With r2SCAN molecular dynamics, we obtain for the recoil ejection of Hf from the surface of fluorinated monoclinic HfO2(001), with 7.6 bridging F per nm² (kick along the outward normal to the Hf atom, which has 4 Hf-O and 2 Hf-F bonds to the surface and lies 1.13 Å below the highest atom, 1.06 nm² cell at 0 K, one trajectory after a recoil of 17.35 eV) (remark: may be off, as the trajectory didn't conserve energy well) an atomic-sphere magnetic moment of the Hf at t = 138.08 fs of 0.00 Bohr magnetons, an atomic-sphere magnetic moment of the Hf at t = 181.38 fs of 0.00 Bohr magnetons, an atomic-sphere magnetic moment of the Hf at t = 225.27 fs of 0.00 Bohr magnetons, an atomic-sphere magnetic moment of the Hf at t = 278.78 fs of 0.00 Bohr magnetons, an atomic-sphere magnetic moment of the Hf at t = 330.17 fs of 0.00 Bohr magnetons and an atomic-sphere magnetic moment of the Hf at t = 371.67 fs of 0.00 Bohr magnetons.